Computed values

compound  system  theory  remark  result
fluorinated hexagonal (wurtzite) ZnO(10-10) with a surface F density of 11.9 nm⁻²  C atom (bonded to H and 2 C; one of 3 alike) of intact adsorbed pyridine, surface coverage 0.75 nm⁻²  r²SCAN+rVV10  the surface is metastable, as it has a lower form; a bond of the surface opens  internuclear distance of the carbon-hydrogen bond 1.08 Å; shortest C–C bond 1.38 Å; length of the longest carbon–carbon bond 1.39 Å; vertical position with respect to the top non-H surface atom prior to adsorption 2.4 Å
hydroxylated (-111) surface of monoclinic HfO2 with 2.3 terminal and 2.3 bridging OH groups per nm²  C atom (in C6H14O2Ti; bonded to 3 H and C; 3.6 Å above the adsorbate-free surface's top heavy atom; one of 2 alike) of the adsorbed product of the step O-H* + O-Ti(OiPr)3* → (O)2Ti(OiPr)2* + iPrOH (earlier: Ti(OiPr)4 binds at O-H and loses OiPr as iPrOH), surface coverage 0.76 nm⁻²  r²SCAN+rVV10  the product may have lower forms  internuclear distance of the carbon-hydrogen bond 1.09 Å; internuclear distance of the carbon-carbon bond 1.52 Å
bare W(110)  C atom (bonded to 2 H, N and C) of intact adsorbed BuNH2, coverage 0.88 per nm²  r²SCAN+rVV10  -  internuclear distance of the carbon-hydrogen bond 1.10 Å; internuclear distance of the carbon-nitrogen bond 1.49 Å; internuclear distance of the carbon-carbon bond 1.51 Å; vertical position with respect to the top non-H surface atom prior to adsorption 3.2 Å
clean (0001) surface of β-Si3N4  C atom (bonded to 3 H and N; C-N 1.49 Å; one of 2 alike) of intact adsorbed ZrCp(NMe2)3, surface coverage 0.67 nm⁻²  r²SCAN+rVV10  the surface is metastable, as it has a lower form; partly dissociated, with a bond stretched by over 18%  internuclear distance of the carbon-hydrogen bond 1.09 Å; vertical position with respect to the top non-H surface atom prior to adsorption 2.4 Å
bare Cu(100)  C atom (in C2H6Al; bonded to 3 H and Al) of the adsorbed product of the step AlMe3 → AlMe2* + Me*, coverage 0.99 per nm²  r²SCAN+rVV10  the product may have lower forms  internuclear distance of the carbon-hydrogen bond 1.09 Å; internuclear distance of the carbon-aluminum bond 1.96 Å; vertical position with respect to the top non-H surface atom prior to adsorption 3.4 Å
clean (101)-oriented anatase-type TiO2 surface  C atom (bonded to H and 2 C; one of 4 alike) of intact adsorbed benzotriazole, surface coverage 0.86 nm⁻²  r²SCAN+rVV10  -  internuclear distance of the carbon-hydrogen bond 1.08 Å; shortest C–C bond 1.38 Å; length of the longest carbon–carbon bond 1.40 Å; vertical position with respect to the top non-H surface atom prior to adsorption 4.4 Å
bare Si0.5Ge0.5(100), with buckled dimers (p(2×2))  C atom (bonded to H and 2 C, and to Ge of the surface) of intact adsorbed RuCp2, coverage 0.82 per nm²  r²SCAN+rVV10  one random arrangement of the alloy; partly dissociated, with a bond stretched by over 18%  internuclear distance of the carbon-hydrogen bond 1.10 Å; shortest C–C bond 1.51 Å; length of the longest carbon–carbon bond 1.58 Å; C–Ge(surf) bond length 2.02 Å; vertical position with respect to the top non-H surface atom prior to adsorption 1.3 Å
bare AlN(10-10)  C atom (bonded to H, 2 C and N; one of 2 alike) of intact adsorbed SiH3(NiPr2), coverage 1.08 per nm²  r²SCAN+rVV10  at best metastable, as a reacted form is lower  internuclear distance of the carbon-hydrogen bond 1.09 Å; internuclear distance of the carbon-carbon bond 1.52 Å; internuclear distance of the carbon-nitrogen bond 1.53 Å; vertical position with respect to the top non-H surface atom prior to adsorption 2.9 Å